Crystal & Space group & Method & Result \\
\hline
Ga5ZnIr6 & Immm, no. 71 & DFT (r2SCAN) & ⟨V_Bader⟩(Ir) 17.9 Å3; ⟨V_Bader⟩(Zn) 9.5 Å3; ⟨V_Bader⟩(Ga) 9.6 Å3 \\
URbH2Br8 & P-1, no. 2 & r2SCAN+rVV10 & ⟨V_Bader⟩(Rb) 29.7 Å3; ⟨V_Bader⟩(U) 18.5 Å3; ⟨V_Bader⟩(H) 5.5 Å3; ⟨V_Bader⟩(Br) 39.2 Å3 \\
TcNiAcO6 & P312, no. 149 & r2SCAN+U & ⟨V_Bader⟩(Ni) 8.5 Å3; ⟨V_Bader⟩(Ac) 22.5 Å3; ⟨V_Bader⟩(Tc) 8.4 Å3; ⟨V_Bader⟩(O) 14.0 Å3 \\
C6H2K2N2O4 & Pnma, no. 62 & r2SCAN+rVV10 & ⟨V_Bader⟩(K) 18.5 Å3; ⟨V_Bader⟩(C) 7.3 Å3; ⟨V_Bader⟩(O) 16.6 Å3; ⟨V_Bader⟩(N) 14.8 Å3; ⟨V_Bader⟩(H) 5.4 Å3 \\
ordered Nb3In0.5Ga0.5 & R-3, no. 148 & DFT (r2SCAN) & ⟨V_Bader⟩(Nb) 17.6 Å3; ⟨V_Bader⟩(In) 20.4 Å3; ⟨V_Bader⟩(Ga) 17.9 Å3 \\
Tl4Cs2O7 & P-31m, no. 162 & DFT (r2SCAN) & ⟨V_Bader⟩(Cs) 30.1 Å3; ⟨V_Bader⟩(Tl) 17.5 Å3; ⟨V_Bader⟩(O) 14.8 Å3 \\
RbLuBeF6 & P21/m & DFT (r2SCAN) & ⟨V_Bader⟩(Rb) 23.7 Å3; ⟨V_Bader⟩(Lu) 11.1 Å3; ⟨V_Bader⟩(Be) 1.3 Å3; ⟨V_Bader⟩(F) 13.9 Å3 \\
wurtzite InN & P63mc & DFT (r2SCAN) & ⟨V_Bader⟩(In) 15.6 Å3; ⟨V_Bader⟩(N) 15.6 Å3 \\
Pu2PaK3Se6 & C2/m, no. 12 & r2SCAN+rVV10 & ⟨V_Bader⟩(K) 21.5 Å3; ⟨V_Bader⟩(Pa) 21.9 Å3; ⟨V_Bader⟩(Pu) 22.7 Å3; ⟨V_Bader⟩(Se) 38.2 Å3 \\
BeMgS2 & P-4m2, no. 115 & DFT (r2SCAN) & ⟨V_Bader⟩(Mg) 6.1 Å3; ⟨V_Bader⟩(Be) 2.2 Å3; ⟨V_Bader⟩(S) 32.5 Å3 \\
Na2BrF8 & C2/m & DFT (r2SCAN) & ⟨V_Bader⟩(Na) 8.4 Å3; ⟨V_Bader⟩(Br) 9.0 Å3; ⟨V_Bader⟩(F) 15.9 Å3 \\
Cs3Li2Br5 & Imm2 & r2SCAN+rVV10 & ⟨V_Bader⟩(Cs) 37.3 Å3; ⟨V_Bader⟩(Li) 3.8 Å3; ⟨V_Bader⟩(Br) 42.0 Å3 \\
Al4Au3ZrLa2 & P-4m2, no. 115 & DFT (r2SCAN) & ⟨V_Bader⟩(La) 23.0 Å3; ⟨V_Bader⟩(Zr) 18.3 Å3; ⟨V_Bader⟩(Au) 33.7 Å3; ⟨V_Bader⟩(Al) 12.8 Å3 \\
Ga4Pt3IrLa2 & P-4m2, no. 115 & DFT (r2SCAN) & ⟨V_Bader⟩(La) 20.9 Å3; ⟨V_Bader⟩(Ir) 22.4 Å3; ⟨V_Bader⟩(Pt) 24.3 Å3; ⟨V_Bader⟩(Ga) 13.9 Å3 \\
CrMnFeGe & F-43m & DFT (r2SCAN) & ⟨V_Bader⟩(Cr) 11.2 Å3; ⟨V_Bader⟩(Mn) 11.4 Å3; ⟨V_Bader⟩(Fe) 12.3 Å3; ⟨V_Bader⟩(Ge) 15.7 Å3 \\
2H-niobium disulfide & - & r2SCAN+rVV10 & ⟨V_Bader⟩(Nb) 12.1 Å3; ⟨V_Bader⟩(S) 25.9 Å3 \\